Calculated properties

When the gas-phase dissociative electron attachment e⁻ + HfCl3 → HfCl2 + Cl⁻ is calculated with PBE0-D3(BJ)//ωB97X-D3(BJ) (remark: not checked against measurements), the thermochemical onset at 0 K is 1.72 eV. We ran ωB97M-V//ωB97X-D3(BJ) on the dissociative attachment of a free electron to InCl2(OH) (gas phase, products InCl(OH)⁻ and Cl) (remark: not checked against measurements) and found that its thermochemical onset at 0 K is 0.79 eV. We ran CCSD(T)//ωB97X-D3(BJ) on the fragmentation of an isolated TeO2(OH)2 molecule into TeO2(OH)⁻ and OH upon electron attachment (remark: not checked against measurements) and found that its thermochemical onset at 0 K is -1.13 eV. When the gas-phase ion-pair dissociation e⁻ + HfCl(NH2)2 → Hf(NH2)2⁺ + Cl⁻ + e⁻ is calculated with CCSD(T)//ωB97X-D3(BJ) (remark: not checked against measurements), the thermochemical onset at 0 K is 8.01 eV. When the ionizing electron–InH(NH3) collision producing InH + NH3⁺ + 2e in the gas phase is calculated with ωB97M-V//ωB97X-D3(BJ) (remark: not checked against measurements), the thermochemical onset at 0 K is 10.48 eV. When the process CF3I(g) + e⁻ → CF3(g) + I⁺(g) + 2e⁻ is calculated with PBE0-D3(BJ)//ωB97X-D3(BJ), the thermochemical onset at 0 K is 12.58 eV. When the gas-phase dissociative ionization e⁻ + InH(NMe3) → InH⁺ + NMe3 + 2 e⁻ is calculated with PBE0-D3(BJ)//ωB97X-D3(BJ) (remark: not checked against measurements), the thermochemical onset at 0 K is 8.45 eV. We ran B2GP-PLYP-D3(BJ)//ωB97X-D3(BJ) on the dissociative attachment of a free electron to ReO2F2 (gas phase, products ReO2F⁻ and F) (remark: not checked against measurements) and found that its thermochemical onset at 0 K is 2.12 eV. We ran B2GP-PLYP-D3(BJ)//ωB97X-D3(BJ) on the gas-phase dissociative ionization e⁻ + C5F12 → n-C4F9⁺ + CF3 + 2 e⁻ (parent molecule: perfluoropentane) (remark: this method's mean absolute error is over its lab check's limit) and found that its thermochemical onset at 0 K is 12.74 eV. We ran B2GP-PLYP-D3(BJ)//ωB97X-D3(BJ) on I⁻ production by DEA to gas-phase GeHI with GeH as the neutral fragment (remark: not checked against measurements) and found that its thermochemical onset at 0 K is -0.08 eV. We ran r2SCAN-D4//ωB97X-D3(BJ) on the gas-phase dissociative electron attachment e⁻ + SiH3(tBu) → SiH3⁻ + tBu (remark: not checked against measurements) and found that its thermochemical onset at 0 K is 1.67 eV. We ran r2SCAN-D4//ωB97X-D3(BJ) on the gas-phase dipolar dissociation e⁻ + In(PH3) → PH3⁺ + In⁻ + e⁻ (remark: not checked against measurements; an atom's spin-orbit lowering may be too small) and found that its thermochemical onset at 0 K is 9.42 eV. When the dissociative attachment of a free electron to SiF2ClBr (gas phase, products SiF2Cl⁻ and Br) is calculated with CCSD(T)//ωB97X-D3(BJ) (remark: not checked against measurements), the thermochemical onset at 0 K is 1.52 eV. When the gas-phase ion-pair formation e⁻ + ZnEt(iBu) → Zn(iBu)⁺ + C2H5⁻ + e⁻ is calculated with PBE0-D3(BJ)//ωB97X-D3(BJ) (remark: not checked against measurements), the thermochemical onset at 0 K is 9.81 eV. When the gas-phase dissociative electron attachment e⁻ + GePhCl3 → GePhCl2⁻ + Cl is calculated with ωB97M-V//ωB97X-D3(BJ) (remark: not checked against measurements), the thermochemical onset at 0 K is 0.89 eV. We ran r2SCAN-D4//ωB97X-D3(BJ) on the gas-phase dissociative ionization e⁻ + AuCl2 → AuCl + Cl⁺ + 2 e⁻ (remark: not checked against measurements) and found that its thermochemical onset at 0 K is 16.05 eV. We ran ωB97M-V//ωB97X-D3(BJ) on the gas-phase dissociative electron attachment e⁻ + AsOCl3 → AsOCl2 + Cl⁻ (remark: not checked against measurements) and found that its thermochemical onset at 0 K is -0.77 eV. We ran B2GP-PLYP-D3(BJ)//ωB97X-D3(BJ) on the gas-phase dissociative ionization e⁻ + C6H5I → Ph + I⁺ + 2 e⁻ (parent molecule: iodobenzene) (remark: this method's mean absolute error is over its lab check's limit) and found that its thermochemical onset at 0 K is 13.17 eV. When the gas-phase dissociative electron attachment e⁻ + HfCl2(NMe2)2 → HfCl(NMe2)2 + Cl⁻ is calculated with ωB97M-V//ωB97X-D3(BJ) (remark: not checked against measurements), the thermochemical onset at 0 K is 1.94 eV. When the gas-phase dissociative ionization e⁻ + MgCl(OtBu) → MgCl⁺ + OtBu + 2 e⁻ is calculated with B2GP-PLYP-D3(BJ)//ωB97X-D3(BJ) (remark: not checked against measurements), the thermochemical onset at 0 K is 11.91 eV. When the fragmentation of an isolated TiCl(NH2) molecule into TiCl⁻ and NH2 upon electron attachment is calculated with r2SCAN-D4//ωB97X-D3(BJ) (remark: not checked against measurements), the thermochemical onset at 0 K is 3.05 eV. When the gas-phase dissociative ionization e⁻ + GaCl3(NMe3) → GaCl2(NMe3)⁺ + Cl + 2 e⁻ is calculated with B2GP-PLYP-D3(BJ)//ωB97X-D3(BJ) (remark: not checked against measurements), the thermochemical onset at 0 K is 10.82 eV. When the gas-phase dissociative electron attachment e⁻ + InMe3(NH3) → InMe2(NH3)⁻ (as loosely held pieces) + CH3 is calculated with B2GP-PLYP-D3(BJ)//ωB97X-D3(BJ) (remark: not checked against measurements), the thermochemical onset at 0 K is 1.85 eV. When the gas-phase ion-pair formation e⁻ + SiH3Et → SiH3⁻ + C2H5⁺ + e⁻ is calculated with r2SCAN-D4//ωB97X-D3(BJ) (remark: not checked against measurements), the thermochemical onset at 0 K is 10.25 eV.